DFT results

| crystal | symmetry | case | theory | calculated energy gap [eV] |
|---|---|---|---|---|
| rhombohedral Al3Ga3InAs7 | R3m | in the InGa3Al3P7 lattice | PBEsol | 0.67 |
| tetragonal AgCoTi | I4mm | under an applied pressure of 7.5 GPa | HSE06 | 0.00 |